Crystal & System & Functional & Remark & Result \\
\hline
6H-SiC(000$\bar{1}$) with a ScNi$_2$Ga overlayer & - & r2SCAN with HSE06 band edges & this method failed its lab check & barrier height Φ$_{Bn}$ 0.92 eV; barrier height Φ$_{Bp}$ 1.99 eV \\
AlSb(110) with an AuPb$_2$ overlayer & - & r2SCAN with HSE06 band edges & this method failed its lab check & barrier height Φ$_{Bn}$ 1.12 eV; barrier height Φ$_{Bp}$ 0.45 eV \\
Y$_{0.7}$B$_{0.3}$O$_{1.5}$/4H-SiC stack & - & r2SCAN with hybrid band edges & a learned potential made the glass; this method failed a lab check: barrier for electrons & electron tunneling barrier 0.802 eV \\
Fm-3m TiN(100) on C2/m Y2Si2O7(010) & - & r2SCAN+rVV10 with HSE06 band edges & this method failed a lab check: a barrier's change between two metals on one substrate & barrier height Φ$_{Bn}$ 2.46 eV; barrier height Φ$_{Bp}$ 4.16 eV \\
MnSi on Si(001), with segregated Ge & - & r2SCAN with HSE06 band edges & this method failed its lab check & barrier height Φ$_{Bn}$ 0.53 eV; barrier height Φ$_{Bp}$ 0.59 eV \\
Fe in place of Ga at the interface of Au(001) on β-Ga2O3(100) & 2.83×10¹⁴ per cm² & r2SCAN & an idealized interface; this method failed its lab check on Si and Ge & n-type SBH 0.48 eV; hole Schottky barrier height 2.55 eV \\
AlAs(001) with a VB overlayer & - & r2SCAN with HSE06 band edges & this method failed its lab check & barrier height Φ$_{Bn}$ 0.86 eV; barrier height Φ$_{Bp}$ 1.13 eV \\
amorphous Y0.6Zr0.4O1.7 on GaN & - & r2SCAN with hybrid band edges & a learned potential made the glass; this method failed a lab check: barrier for electrons & electron tunneling barrier 1.606 eV \\
1L MoSe$_2$ on a Zn(0001) electrode & - & r2SCAN+rVV10 with HSE06 band edges & this method failed a lab check: a barrier's change between two contacts, against spectra & barrier height Φ$_{Bn}$ 0.61 eV; barrier height Φ$_{Bp}$ 1.195 eV \\
ZrN(100) [Fm$\bar{3}$m]/CaSc$_2$O$_4$(001) [Pnma] interface & - & r2SCAN+rVV10 with HSE06 band edges & this method failed a lab check: a barrier's change between two metals on one substrate & barrier height Φ$_{Bn}$ 0.43 eV; barrier height Φ$_{Bp}$ 4.76 eV \\
Ag(111) in contact with Sr-terminated orthorhombic perovskite-structured SrZrO$_3$(010) & - & r2SCAN+rVV10 with HSE06 band edges & - & barrier height Φ$_{Bn}$ 2.62 eV \\
CuAl$_2$(110) [I4/mcm]/PbO(100) [Pbcm] interface & - & r2SCAN+rVV10 with HSE06 band edges & this method failed a lab check: a barrier's change between two metals on one substrate & barrier height Φ$_{Bn}$ 0.41 eV; barrier height Φ$_{Bp}$ 2.49 eV \\